First-principles data

We ran diffusion Monte Carlo on cohesion (with LDA's fixed nodes) on KMgBO3 [P213] and found that its cohesive energy E_coh from diffusion quantum Monte Carlo is 5.47 eV per atom.
When Sc4SbS3 [P63/mmc] is calculated with r²SCAN, the resistivity × mean free path (ρλ) is 17.8 10⁻¹⁶ Ω m², the best-axis ρλ product is 13.1 10⁻¹⁶ Ω m², the resistivity–mean free path product along the least favorable axis is 62.3 10⁻¹⁶ Ω m² and the current spin polarization P (majority minus minority) is 0.00 %.
We ran r2SCAN+DMFT at 600 K with a fixed double counting on Sc3MgCo2 [P4/mmm, tetragonal] (double counting: fixed, kelvin: 600) and found that its proportion of states on the magnetic ions at the poorer edge of the DMFT band gap, defined as 0 if the gap is absent or set by a broad band is 0.00 %.
We ran r²SCAN on Bi2ZnO5 [Pbca, orthorhombic] and found that its E_form is -1.20 eV per atom.
We ran r²SCAN on W2B3 [Imm2, orthorhombic] and found that its E_form is -0.30 eV per atom.
We ran r²SCAN on Ti3Fe [Fm-3m, cubic] and found that its net magnetic moment μ is 0.62 μB per atom.
We ran r²SCAN on the (30-32) surface of ErIrIn [P-62m] and found that its work function φ is 3.82 eV.
When TlLaSe2 [R-3m, rhombohedral] is calculated with r2SCAN+rVV10, the net magnetic moment μ is 0.00 μB per atom.
We ran r²SCAN on the (210) face of TmNiSn [Pnma, orthorhombic] (nonmagnetic calculation) and found that its work function φ is 3.75 eV.
When GaSnO3 [P-31m, trigonal] is calculated with r²SCAN, the G is 41 GPa and the tensile modulus is 109 GPa.
We ran G0W0 with spin-orbit coupling on Cd2Ge2As3P [C2, monoclinic] and found that its calculated Eg is 0.64 eV.
When CoH6C4O6 [P21/c] is calculated with r2SCAN+rVV10, the G is 16 GPa and the tensile modulus is 35 GPa.
We ran AFQMC on cohesion (with the RPA's size correction) on Mg2ZnAs2 [P3m1, trigonal] and found that its AFQMC cohesive energy is 2.67 eV per atom and its proportion of the cohesion energy arising from correlation effects is 48.9 %.
When NbVCl6 [P2/m, monoclinic] is calculated with r2SCAN+U+rVV10, the G is 13 GPa and the tensile modulus is 32 GPa.
We ran r2SCAN+rVV10 on silver chromium diselenide [R3m, rhombohedral] and found that its E_form is -0.57 eV per atom.
We ran r²SCAN on CuAsSe [Pbcn] and found that its B0 is 68 GPa.
We ran r2SCAN+rVV10 on CdPdSeO6 [P-31c, trigonal] and found that its average volume per atom is 11.4 Å3/atom.
We ran r²SCAN on Sc4In2O9 [P-3, trigonal] and found that its average volume per atom is 12.3 Å3/atom.
We ran r²SCAN on the (0001) face of Ba5Ta4O15 [P-3m1, trigonal] and found that its surface energy per unit area is 0.69 J/m^2.
When Li4B2O5 [C2/c, monoclinic] is calculated with HSE, the calculated smallest direct band-gap energy Eg,dir is 6.91 eV.
We ran r²SCAN on the (212) surface of HfTiRu2 [P4/mmm] and found that its work function φ is 3.57 eV.
We ran r²SCAN on EuHg3 [P6_3/mmc, hexagonal] and found that its largest local moment is 6.89 Bohr magnetons, its spontaneous magnetization is 0.00 T, its absolute spin polarisation at the Fermi level is 0.00 % and its min(E_non-FM) − EFM is -11 meV per magnetic atom.
When Ba2NF [R-3m, rhombohedral] is calculated with r2SCAN+rVV10, the calculated Eg is 1.10 eV.
When mercury(II) molybdate [I4_1/a, tetragonal] is calculated with AFQMC on cohesion (against r2SCAN), the AFQMC correction to E_coh is 0.03 eV per atom.
We ran r²SCAN on Mn12Ge5 [I4/m] and found that its ρ_calc is 6.38 g/cm3, its decomposition energy (negative if stable) is 45 meV atom⁻¹, its atomisation energy per atom is 3.55 eV per atom and its DOS(EF) is 0.59 per eV per atom.
We ran r²SCAN on V3PN [Cmcm, orthorhombic] and found that its G is 120 GPa and its tensile modulus is 311 GPa.
We ran r²SCAN on KSnSb [P6_3mc, hexagonal] and found that its energy needed to release solid antimony is 0.54 eV per Sb atom.
When Zn4BeS5 [I-4] is calculated with the Wannier-Mott model (on r2SCAN's masses and permittivity) (remark: by the Wannier-Mott model), the calculated exciton binding energy included in the optical gap is 0.07 eV.
We ran r²SCAN on Mg7Al22O40 [Cm, monoclinic] and found that its G is 107 GPa and its tensile modulus is 274 GPa.
When magnesium orthovanadate [Cmce, orthorhombic] is calculated with derived from the RPA on the volume (on r2SCAN's orbitals), the RPA mass density is 3.499 g/cm3. In experiments on it, the density is 3.473 g/cm³ (orthorhombic, calculated from unit cell, X-ray).
When double perovskite strontium copper tellurate is calculated with r2SCAN+U+rVV10, the E_form is -2.14 eV per atom.
We ran r2SCAN+rVV10 on Ca3SiBr2 [Immm, orthorhombic] and found that its E_form is -1.42 eV per atom.